Relaxed structures from a DFT study of the reaction SiCl3* → SiCl2* + Cl* (decomposition of an adsorbed fragment; the group's Cl moves to a surface Si atom that is two bonds from its site, and its Si atom bonds to a surface Si atom that is bonded to its site) at two neighbouring rebonded atoms at a step's foot (Si-SiCl3 and Si-Cl) on otherwise clean Si(001)-2×1 with rebonded SB steps

They can include metastable forms and reference structures, such as a clean host or a free molecule. Learned potentials proposed many of the starting structures, and made any amorphous part.

A slab (Cl4H64Si205), relaxed in r2SCAN+rVV10 with the first 128 atoms held:
273
Lattice="15.3748 0 0 0 30.7495 0 0 0 25" pbc="T T F"
H 1.922 0.789 6
H 5.766 0.789 6
H 9.609 0.789 6
H 13.453 0.789 6
H 1.922 3.055 6
H 5.766 3.055 6
H 9.609 3.055 6
H 13.453 3.055 6
H 1.922 4.633 6
H 5.766 4.633 6
H 9.609 4.633 6
H 13.453 4.633 6
H 1.922 6.899 6
H 5.766 6.899 6
H 9.609 6.899 6
H 13.453 6.899 6
H 1.922 8.476 6
H 5.766 8.476 6
H 9.609 8.476 6
H 13.453 8.476 6
H 1.922 10.742 6
H 5.766 10.742 6
H 9.609 10.742 6
H 13.453 10.742 6
H 1.922 12.32 6
H 5.766 12.32 6
H 9.609 12.32 6
H 13.453 12.32 6
H 1.922 14.586 6
H 5.766 14.586 6
H 9.609 14.586 6
H 13.453 14.586 6
H 1.922 16.164 6
H 5.766 16.164 6
H 9.609 16.164 6
H 13.453 16.164 6
H 1.922 18.43 6
H 5.766 18.43 6
H 9.609 18.43 6
H 13.453 18.43 6
H 1.922 20.007 6
H 5.766 20.007 6
H 9.609 20.007 6
H 13.453 20.007 6
H 1.922 22.273 6
H 5.766 22.273 6
H 9.609 22.273 6
H 13.453 22.273 6
H 1.922 23.851 6
H 5.766 23.851 6
H 9.609 23.851 6
H 13.453 23.851 6
H 1.922 26.117 6
H 5.766 26.117 6
H 9.609 26.117 6
H 13.453 26.117 6
H 1.922 27.695 6
H 5.766 27.695 6
H 9.609 27.695 6
H 13.453 27.695 6
H 1.922 29.961 6
H 5.766 29.961 6
H 9.609 29.961 6
H 13.453 29.961 6
Si 1.922 1.922 6.968
Si 5.766 1.922 6.968
Si 9.609 1.922 6.968
Si 13.453 1.922 6.968
Si 1.922 5.766 6.968
Si 5.766 5.766 6.968
Si 9.609 5.766 6.968
Si 13.453 5.766 6.968
Si 1.922 9.609 6.968
Si 5.766 9.609 6.968
Si 9.609 9.609 6.968
Si 13.453 9.609 6.968
Si 1.922 13.453 6.968
Si 5.766 13.453 6.968
Si 9.609 13.453 6.968
Si 13.453 13.453 6.968
Si 1.922 17.297 6.968
Si 5.766 17.297 6.968
Si 9.609 17.297 6.968
Si 13.453 17.297 6.968
Si 1.922 21.14 6.968
Si 5.766 21.14 6.968
Si 9.609 21.14 6.968
Si 13.453 21.14 6.968
Si 1.922 24.984 6.968
Si 5.766 24.984 6.968
Si 9.609 24.984 6.968
Si 13.453 24.984 6.968
Si 1.922 28.828 6.968
Si 5.766 28.828 6.968
Si 9.609 28.828 6.968
Si 13.453 28.828 6.968
Si 0 1.922 8.327
Si 3.844 1.922 8.327
Si 7.687 1.922 8.327
Si 11.531 1.922 8.327
Si 0 5.766 8.327
Si 3.844 5.766 8.327
Si 7.687 5.766 8.327
Si 11.531 5.766 8.327
Si 0 9.609 8.327
Si 3.844 9.609 8.327
Si 7.687 9.609 8.327
Si 11.531 9.609 8.327
Si 0 13.453 8.327
Si 3.844 13.453 8.327
Si 7.687 13.453 8.327
Si 11.531 13.453 8.327
Si 0 17.297 8.327
Si 3.844 17.297 8.327
Si 7.687 17.297 8.327
Si 11.531 17.297 8.327
Si 0 21.14 8.327
Si 3.844 21.14 8.327
Si 7.687 21.14 8.327
Si 11.531 21.14 8.327
Si 0 24.984 8.327
Si 3.844 24.984 8.327
Si 7.687 24.984 8.327
Si 11.531 24.984 8.327
Si 0 28.828 8.327
Si 3.844 28.828 8.327
Si 7.687 28.828 8.327
Si 11.531 28.828 8.327
Si -0.001 3.834 9.616
Si 7.687 3.833 9.617
Si 3.845 3.853 9.617
Si 11.53 3.853 9.616
Si 3.855 11.523 9.617
Si 7.674 11.524 9.612
Si 11.549 11.525 9.608
Si 15.363 11.523 9.615
Si 0.014 26.907 9.618
Si 3.893 26.922 9.618
Si 7.702 26.907 9.618
Si 11.58 26.922 9.619
Si 3.862 15.375 9.676
Si 7.667 15.377 9.675
Si 11.548 15.376 9.676
Si 15.355 15.377 9.676
Si 3.874 19.219 9.717
Si 7.659 19.217 9.713
Si 11.561 19.219 9.717
Si 15.347 19.218 9.713
Si 3.849 23.061 9.674
Si 7.647 23.063 9.668
Si 11.537 23.06 9.674
Si 15.335 23.063 9.669
Si 0.001 7.702 9.795
Si 3.842 7.712 9.786
Si 7.688 7.703 9.795
Si 11.528 7.711 9.785
Si 3.842 30.736 9.793
Si 7.685 30.723 9.784
Si 11.528 30.736 9.793
Si 15.373 30.723 9.784
Si 1.921 3.838 10.938
Si 5.766 3.844 10.943
Si 9.609 3.84 10.941
Si 13.452 3.842 10.941
Si 1.92 11.47 10.888
Si 9.615 11.467 10.867
Si 5.765 11.563 10.946
Si 13.454 11.567 10.944
Si 1.957 26.94 10.886
Si 9.644 26.933 10.887
Si 1.921 15.347 10.973
Si 9.607 15.352 10.974
Si 1.921 19.216 11.017
Si 9.608 19.207 11.017
Si 1.899 23.076 10.961
Si 9.586 23.069 10.958
Si 5.805 26.865 10.971
Si 13.492 26.864 10.972
Si 5.765 15.411 11.083
Si 13.451 15.415 11.083
Si 5.745 23.026 11.078
Si 13.433 23.026 11.08
Si 1.926 7.724 11.235
Si 5.76 7.742 11.231
Si 9.612 7.722 11.235
Si 13.447 7.741 11.227
Si 5.77 19.223 11.185
Si 13.458 19.226 11.185
Si 1.913 30.699 11.227
Si 5.769 30.687 11.228
Si 9.599 30.697 11.229
Si 13.455 30.685 11.227
Si 1.918 13.367 12.195
Si 9.609 13.359 12.18
Si 1.928 25.045 12.205
Si 9.616 25.037 12.205
Si 5.771 13.44 12.347
Si 13.443 13.445 12.345
Si 1.919 17.256 12.318
Si 9.605 17.253 12.33
Si 1.902 21.172 12.311
Si 9.591 21.166 12.306
Si 5.74 24.983 12.357
Si 13.428 24.982 12.359
Si 1.814 2.006 12.458
Si 5.868 2.002 12.458
Si 9.499 2.006 12.46
Si 13.553 2 12.455
Si 2.028 5.668 12.46
Si 5.661 5.682 12.464
Si 9.713 5.668 12.463
Si 13.345 5.681 12.462
Si 1.92 9.786 12.532
Si 5.754 9.829 12.512
Si 9.614 9.798 12.509
Si 13.46 9.828 12.505
Si 2.003 28.64 12.537
Si 9.69 28.635 12.54
Si 5.763 17.262 12.565
Si 13.447 17.266 12.565
Si 5.776 21.185 12.562
Si 13.464 21.185 12.565
Si 5.662 28.624 12.554
Si 13.348 28.624 12.554
Si 3.843 2.898 13.195
Si 11.528 2.898 13.193
Si 7.685 4.784 13.203
Si 15.371 4.779 13.192
Si 7.682 27.727 13.347
Si 15.37 27.732 13.343
Si 0.038 13.045 13.572
Si 3.798 13.053 13.57
Si 7.742 13.058 13.578
Si 11.474 13.055 13.573
Si 0.042 25.283 13.575
Si 7.729 25.276 13.573
Si 3.806 25.494 13.613
Si 11.491 25.478 13.615
Si 0.005 10.572 13.692
Si 3.831 10.585 13.684
Si 7.694 10.566 13.7
Si 11.535 10.566 13.701
Si 0.098 17.169 13.816
Si 3.737 17.156 13.821
Si 7.784 17.158 13.83
Si 11.425 17.163 13.834
Si 3.739 21.296 13.792
Si 11.422 21.276 13.791
Si 0.109 21.385 13.836
Si 7.797 21.378 13.829
Si 7.683 2.551 13.911
Si 15.369 2.55 13.903
Si 3.844 5.126 13.909
Si 11.53 5.125 13.91
Si 3.815 27.988 13.986
Si 11.502 27.979 13.987
Si 2.887 23.482 14.418
Si 10.573 23.463 14.423
Si 0.781 15.025 14.684
Si 3.064 15.021 14.708
Si 10.755 15.028 14.742
Si 3.025 19.237 14.748
Si 0.771 19.27 14.726
Si 8.468 19.263 14.728
Si 8.462 15.03 14.758
Si 10.736 19.231 14.813
Si 8.345 23.428 15.048
Si 0.66 23.44 15.052
Cl 11.634 9.863 15.65
Cl 8.584 7.723 15.659
Si 7.638 9.546 15.799
Cl 5.717 9.152 16.406
Cl 8.511 10.658 17.272

A slab (Cl4H64Si205), relaxed in r2SCAN+rVV10 with the first 128 atoms held:
273
Lattice="15.3748 0 0 0 30.7495 0 0 0 25" pbc="T T F"
H 1.922 0.789 6
H 5.766 0.789 6
H 9.609 0.789 6
H 13.453 0.789 6
H 1.922 3.055 6
H 5.766 3.055 6
H 9.609 3.055 6
H 13.453 3.055 6
H 1.922 4.633 6
H 5.766 4.633 6
H 9.609 4.633 6
H 13.453 4.633 6
H 1.922 6.899 6
H 5.766 6.899 6
H 9.609 6.899 6
H 13.453 6.899 6
H 1.922 8.476 6
H 5.766 8.476 6
H 9.609 8.476 6
H 13.453 8.476 6
H 1.922 10.742 6
H 5.766 10.742 6
H 9.609 10.742 6
H 13.453 10.742 6
H 1.922 12.32 6
H 5.766 12.32 6
H 9.609 12.32 6
H 13.453 12.32 6
H 1.922 14.586 6
H 5.766 14.586 6
H 9.609 14.586 6
H 13.453 14.586 6
H 1.922 16.164 6
H 5.766 16.164 6
H 9.609 16.164 6
H 13.453 16.164 6
H 1.922 18.43 6
H 5.766 18.43 6
H 9.609 18.43 6
H 13.453 18.43 6
H 1.922 20.007 6
H 5.766 20.007 6
H 9.609 20.007 6
H 13.453 20.007 6
H 1.922 22.273 6
H 5.766 22.273 6
H 9.609 22.273 6
H 13.453 22.273 6
H 1.922 23.851 6
H 5.766 23.851 6
H 9.609 23.851 6
H 13.453 23.851 6
H 1.922 26.117 6
H 5.766 26.117 6
H 9.609 26.117 6
H 13.453 26.117 6
H 1.922 27.695 6
H 5.766 27.695 6
H 9.609 27.695 6
H 13.453 27.695 6
H 1.922 29.961 6
H 5.766 29.961 6
H 9.609 29.961 6
H 13.453 29.961 6
Si 1.922 1.922 6.968
Si 5.766 1.922 6.968
Si 9.609 1.922 6.968
Si 13.453 1.922 6.968
Si 1.922 5.766 6.968
Si 5.766 5.766 6.968
Si 9.609 5.766 6.968
Si 13.453 5.766 6.968
Si 1.922 9.609 6.968
Si 5.766 9.609 6.968
Si 9.609 9.609 6.968
Si 13.453 9.609 6.968
Si 1.922 13.453 6.968
Si 5.766 13.453 6.968
Si 9.609 13.453 6.968
Si 13.453 13.453 6.968
Si 1.922 17.297 6.968
Si 5.766 17.297 6.968
Si 9.609 17.297 6.968
Si 13.453 17.297 6.968
Si 1.922 21.14 6.968
Si 5.766 21.14 6.968
Si 9.609 21.14 6.968
Si 13.453 21.14 6.968
Si 1.922 24.984 6.968
Si 5.766 24.984 6.968
Si 9.609 24.984 6.968
Si 13.453 24.984 6.968
Si 1.922 28.828 6.968
Si 5.766 28.828 6.968
Si 9.609 28.828 6.968
Si 13.453 28.828 6.968
Si 0 1.922 8.327
Si 3.844 1.922 8.327
Si 7.687 1.922 8.327
Si 11.531 1.922 8.327
Si 0 5.766 8.327
Si 3.844 5.766 8.327
Si 7.687 5.766 8.327
Si 11.531 5.766 8.327
Si 0 9.609 8.327
Si 3.844 9.609 8.327
Si 7.687 9.609 8.327
Si 11.531 9.609 8.327
Si 0 13.453 8.327
Si 3.844 13.453 8.327
Si 7.687 13.453 8.327
Si 11.531 13.453 8.327
Si 0 17.297 8.327
Si 3.844 17.297 8.327
Si 7.687 17.297 8.327
Si 11.531 17.297 8.327
Si 0 21.14 8.327
Si 3.844 21.14 8.327
Si 7.687 21.14 8.327
Si 11.531 21.14 8.327
Si 0 24.984 8.327
Si 3.844 24.984 8.327
Si 7.687 24.984 8.327
Si 11.531 24.984 8.327
Si 0 28.828 8.327
Si 3.844 28.828 8.327
Si 7.687 28.828 8.327
Si 11.531 28.828 8.327
Si 7.687 3.833 9.617
Si 15.372 3.834 9.616
Si 3.843 3.853 9.616
Si 11.53 3.853 9.616
Si 3.827 11.531 9.62
Si 7.677 11.523 9.604
Si 11.551 11.524 9.608
Si 15.349 11.515 9.624
Si 0.017 26.907 9.618
Si 3.893 26.923 9.618
Si 7.704 26.906 9.619
Si 11.582 26.922 9.618
Si 3.875 15.375 9.672
Si 7.68 15.377 9.674
Si 11.555 15.373 9.676
Si 15.359 15.374 9.684
Si 3.877 19.219 9.716
Si 7.657 19.217 9.715
Si 11.557 19.221 9.715
Si 15.345 19.218 9.712
Si 3.846 23.061 9.676
Si 7.646 23.064 9.667
Si 11.537 23.062 9.673
Si 15.336 23.064 9.669
Si 3.832 7.711 9.782
Si 7.69 7.699 9.788
Si 11.533 7.711 9.785
Si 15.369 7.701 9.796
Si 3.841 30.737 9.792
Si 7.685 30.724 9.784
Si 11.528 30.736 9.792
Si 15.373 30.724 9.783
Si 1.92 3.843 10.937
Si 5.764 3.844 10.94
Si 9.609 3.838 10.94
Si 13.451 3.845 10.942
Si 1.902 11.492 10.926
Si 9.613 11.454 10.86
Si 5.754 11.585 10.921
Si 1.959 26.944 10.889
Si 9.649 26.941 10.888
Si 13.444 11.549 10.958
Si 9.617 15.34 10.977
Si 1.94 15.356 10.971
Si 1.922 19.219 11.011
Si 9.606 19.213 11.018
Si 1.896 23.078 10.966
Si 9.585 23.078 10.956
Si 5.806 26.869 10.97
Si 13.495 26.869 10.97
Si 5.779 15.421 11.078
Si 13.454 15.393 11.093
Si 5.744 23.031 11.078
Si 13.433 23.031 11.079
Si 1.922 7.732 11.237
Si 5.756 7.726 11.208
Si 9.61 7.71 11.228
Si 13.446 7.756 11.236
Si 5.768 19.222 11.194
Si 13.453 19.225 11.183
Si 1.913 30.702 11.227
Si 5.768 30.689 11.227
Si 9.599 30.7 11.227
Si 13.455 30.688 11.225
Si 9.62 13.346 12.178
Si 1.907 13.398 12.233
Si 1.928 25.047 12.206
Si 9.61 25.044 12.206
Si 5.774 13.45 12.339
Si 1.933 17.271 12.317
Si 9.607 17.252 12.332
Si 1.905 21.167 12.316
Si 9.585 21.171 12.306
Si 13.462 13.423 12.364
Si 5.738 24.988 12.358
Si 13.427 24.989 12.358
Si 1.814 2.009 12.456
Si 5.866 2.003 12.457
Si 9.5 2.005 12.459
Si 13.552 2.001 12.453
Si 2.023 5.672 12.459
Si 5.659 5.679 12.463
Si 9.713 5.665 12.463
Si 13.343 5.688 12.458
Si 5.768 9.818 12.464
Si 9.612 9.781 12.492
Si 13.52 9.831 12.532
Si 2.005 28.646 12.537
Si 9.691 28.643 12.535
Si 1.806 9.774 12.585
Si 5.751 17.257 12.577
Si 13.449 17.26 12.553
Si 5.779 21.192 12.564
Si 13.463 21.19 12.562
Si 5.66 28.628 12.553
Si 13.348 28.629 12.551
Si 3.841 2.903 13.191
Si 11.528 2.901 13.192
Si 7.684 4.784 13.202
Si 15.366 4.785 13.193
Si 7.682 27.733 13.338
Si 15.371 27.738 13.339
Si 3.797 10.712 13.397
Si 0.021 12.92 13.633
Si 11.484 13.007 13.579
Si 7.742 13.052 13.569
Si 3.804 13.157 13.589
Si 0.04 25.289 13.573
Si 7.725 25.29 13.576
Si 3.804 25.498 13.616
Si 11.495 25.513 13.613
Si 11.542 10.513 13.687
Si 7.687 10.571 13.673
Si 3.73 17.063 13.842
Si 0.098 17.152 13.797
Si 7.78 17.177 13.835
Si 11.436 17.161 13.84
Si 3.743 21.286 13.793
Si 11.422 21.325 13.785
Si 0.104 21.386 13.84
Si 7.797 21.41 13.838
Si 7.681 2.551 13.905
Si 15.368 2.554 13.897
Si 3.841 5.131 13.908
Si 11.531 5.127 13.909
Si 15.353 10.421 13.993
Si 3.815 27.993 13.99
Si 11.501 28 13.989
Si 0.934 14.945 14.407
Si 2.889 23.481 14.414
Si 10.558 23.513 14.408
Si 10.724 15.012 14.635
Si 0.811 19.257 14.644
Si 8.488 15.039 14.665
Si 3.04 19.189 14.67
Si 8.452 19.289 14.706
Si 10.68 19.255 14.673
Si 3.168 15.006 15.04
Si 0.661 23.442 15.042
Si 8.333 23.459 15.077
Cl 11.524 9.789 15.633
Cl 8.177 7.678 15.711
Si 7.445 9.598 15.776
Cl 5.447 9.461 16.27
Cl 8.354 10.618 17.288

A slab (Cl4H64Si205), relaxed in r2SCAN+rVV10 with the first 128 atoms held:
273
Lattice="15.3748 0 0 0 30.7495 0 0 0 25" pbc="T T F"
H 1.922 0.789 6
H 5.766 0.789 6
H 9.609 0.789 6
H 13.453 0.789 6
H 1.922 3.055 6
H 5.766 3.055 6
H 9.609 3.055 6
H 13.453 3.055 6
H 1.922 4.633 6
H 5.766 4.633 6
H 9.609 4.633 6
H 13.453 4.633 6
H 1.922 6.899 6
H 5.766 6.899 6
H 9.609 6.899 6
H 13.453 6.899 6
H 1.922 8.476 6
H 5.766 8.476 6
H 9.609 8.476 6
H 13.453 8.476 6
H 1.922 10.742 6
H 5.766 10.742 6
H 9.609 10.742 6
H 13.453 10.742 6
H 1.922 12.32 6
H 5.766 12.32 6
H 9.609 12.32 6
H 13.453 12.32 6
H 1.922 14.586 6
H 5.766 14.586 6
H 9.609 14.586 6
H 13.453 14.586 6
H 1.922 16.164 6
H 5.766 16.164 6
H 9.609 16.164 6
H 13.453 16.164 6
H 1.922 18.43 6
H 5.766 18.43 6
H 9.609 18.43 6
H 13.453 18.43 6
H 1.922 20.007 6
H 5.766 20.007 6
H 9.609 20.007 6
H 13.453 20.007 6
H 1.922 22.273 6
H 5.766 22.273 6
H 9.609 22.273 6
H 13.453 22.273 6
H 1.922 23.851 6
H 5.766 23.851 6
H 9.609 23.851 6
H 13.453 23.851 6
H 1.922 26.117 6
H 5.766 26.117 6
H 9.609 26.117 6
H 13.453 26.117 6
H 1.922 27.695 6
H 5.766 27.695 6
H 9.609 27.695 6
H 13.453 27.695 6
H 1.922 29.961 6
H 5.766 29.961 6
H 9.609 29.961 6
H 13.453 29.961 6
Si 1.922 1.922 6.968
Si 5.766 1.922 6.968
Si 9.609 1.922 6.968
Si 13.453 1.922 6.968
Si 1.922 5.766 6.968
Si 5.766 5.766 6.968
Si 9.609 5.766 6.968
Si 13.453 5.766 6.968
Si 1.922 9.609 6.968
Si 5.766 9.609 6.968
Si 9.609 9.609 6.968
Si 13.453 9.609 6.968
Si 1.922 13.453 6.968
Si 5.766 13.453 6.968
Si 9.609 13.453 6.968
Si 13.453 13.453 6.968
Si 1.922 17.297 6.968
Si 5.766 17.297 6.968
Si 9.609 17.297 6.968
Si 13.453 17.297 6.968
Si 1.922 21.14 6.968
Si 5.766 21.14 6.968
Si 9.609 21.14 6.968
Si 13.453 21.14 6.968
Si 1.922 24.984 6.968
Si 5.766 24.984 6.968
Si 9.609 24.984 6.968
Si 13.453 24.984 6.968
Si 1.922 28.828 6.968
Si 5.766 28.828 6.968
Si 9.609 28.828 6.968
Si 13.453 28.828 6.968
Si 0 1.922 8.327
Si 3.844 1.922 8.327
Si 7.687 1.922 8.327
Si 11.531 1.922 8.327
Si 0 5.766 8.327
Si 3.844 5.766 8.327
Si 7.687 5.766 8.327
Si 11.531 5.766 8.327
Si 0 9.609 8.327
Si 3.844 9.609 8.327
Si 7.687 9.609 8.327
Si 11.531 9.609 8.327
Si 0 13.453 8.327
Si 3.844 13.453 8.327
Si 7.687 13.453 8.327
Si 11.531 13.453 8.327
Si 0 17.297 8.327
Si 3.844 17.297 8.327
Si 7.687 17.297 8.327
Si 11.531 17.297 8.327
Si 0 21.14 8.327
Si 3.844 21.14 8.327
Si 7.687 21.14 8.327
Si 11.531 21.14 8.327
Si 0 24.984 8.327
Si 3.844 24.984 8.327
Si 7.687 24.984 8.327
Si 11.531 24.984 8.327
Si 0 28.828 8.327
Si 3.844 28.828 8.327
Si 7.687 28.828 8.327
Si 11.531 28.828 8.327
Si -0.001 3.834 9.616
Si 7.687 3.833 9.617
Si 3.844 3.853 9.616
Si 11.53 3.853 9.616
Si 3.855 11.522 9.617
Si 7.674 11.523 9.612
Si 11.547 11.524 9.609
Si 15.362 11.523 9.615
Si 0.015 26.907 9.618
Si 3.893 26.922 9.618
Si 7.702 26.907 9.618
Si 11.581 26.922 9.618
Si 3.863 15.375 9.676
Si 7.668 15.376 9.676
Si 11.548 15.375 9.676
Si 15.355 15.376 9.676
Si 3.874 19.22 9.717
Si 7.66 19.218 9.714
Si 11.56 19.22 9.717
Si 15.347 19.218 9.713
Si 3.849 23.061 9.674
Si 7.648 23.064 9.67
Si 11.536 23.061 9.674
Si 15.335 23.064 9.669
Si 0.002 7.701 9.794
Si 3.842 7.711 9.785
Si 7.687 7.702 9.795
Si 11.528 7.71 9.784
Si 3.841 30.736 9.793
Si 7.685 30.723 9.784
Si 11.528 30.736 9.792
Si 15.373 30.723 9.783
Si 1.922 3.839 10.938
Si 5.765 3.844 10.943
Si 9.609 3.838 10.94
Si 13.452 3.842 10.941
Si 1.919 11.471 10.889
Si 9.614 11.457 10.869
Si 5.765 11.56 10.946
Si 13.453 11.564 10.943
Si 1.958 26.939 10.885
Si 9.645 26.939 10.886
Si 1.922 15.346 10.972
Si 9.608 15.341 10.976
Si 1.921 19.217 11.017
Si 9.608 19.214 11.019
Si 1.899 23.076 10.96
Si 9.586 23.075 10.961
Si 5.805 26.866 10.972
Si 13.493 26.867 10.97
Si 5.766 15.41 11.083
Si 13.45 15.412 11.083
Si 5.745 23.029 11.08
Si 13.433 23.029 11.078
Si 1.927 7.723 11.235
Si 5.76 7.74 11.23
Si 9.612 7.715 11.234
Si 13.447 7.738 11.225
Si 5.77 19.226 11.186
Si 13.457 19.227 11.183
Si 1.912 30.699 11.227
Si 5.768 30.688 11.227
Si 9.599 30.699 11.228
Si 13.455 30.686 11.226
Si 9.61 13.349 12.182
Si 1.917 13.368 12.196
Si 1.925 25.045 12.205
Si 9.616 25.044 12.206
Si 5.772 13.438 12.346
Si 13.443 13.441 12.346
Si 1.918 17.256 12.315
Si 9.605 17.252 12.322
Si 1.901 21.173 12.31
Si 9.59 21.17 12.311
Si 5.74 24.985 12.361
Si 13.428 24.986 12.357
Si 1.814 2.006 12.458
Si 5.868 2.002 12.458
Si 9.499 2.005 12.46
Si 13.553 1.999 12.454
Si 2.03 5.667 12.461
Si 5.66 5.681 12.465
Si 9.713 5.665 12.463
Si 13.345 5.679 12.462
Si 1.92 9.785 12.531
Si 5.753 9.825 12.511
Si 9.614 9.788 12.508
Si 13.462 9.823 12.503
Si 2 28.641 12.536
Si 9.692 28.64 12.538
Si 5.762 17.264 12.562
Si 13.449 17.266 12.56
Si 5.775 21.19 12.565
Si 13.465 21.188 12.562
Si 5.662 28.626 12.553
Si 13.347 28.625 12.553
Si 3.843 2.901 13.194
Si 11.528 2.897 13.193
Si 7.684 4.782 13.203
Si 15.372 4.78 13.192
Si 7.684 27.732 13.342
Si 15.369 27.733 13.344
Si 0.037 13.04 13.573
Si 7.741 13.048 13.58
Si 11.478 13.041 13.575
Si 3.799 13.052 13.569
Si 0.041 25.283 13.575
Si 7.73 25.284 13.575
Si 3.803 25.492 13.614
Si 11.495 25.496 13.613
Si 0.005 10.566 13.693
Si 3.831 10.585 13.682
Si 7.694 10.557 13.699
Si 11.536 10.552 13.699
Si 0.098 17.172 13.813
Si 3.735 17.157 13.819
Si 7.786 17.164 13.821
Si 11.425 17.165 13.823
Si 3.736 21.301 13.794
Si 11.428 21.298 13.79
Si 0.108 21.387 13.834
Si 7.795 21.388 13.836
Si 7.682 2.549 13.911
Si 15.37 2.551 13.902
Si 3.844 5.128 13.914
Si 11.53 5.124 13.911
Si 3.813 27.986 13.98
Si 11.503 27.992 13.992
Si 2.873 23.485 14.418
Si 10.579 23.485 14.419
Si 0.785 15.024 14.673
Si 3.068 15.021 14.713
Si 8.46 15.029 14.733
Si 10.736 15.026 14.693
Si 3.02 19.239 14.743
Si 0.764 19.272 14.734
Si 8.461 19.271 14.715
Si 10.716 19.242 14.756
Si 0.647 23.441 15.062
Si 8.351 23.441 15.051
Cl 11.634 9.844 15.646
Cl 8.571 7.714 15.664
Si 7.635 9.543 15.801
Cl 5.713 9.164 16.413
Cl 8.517 10.653 17.269
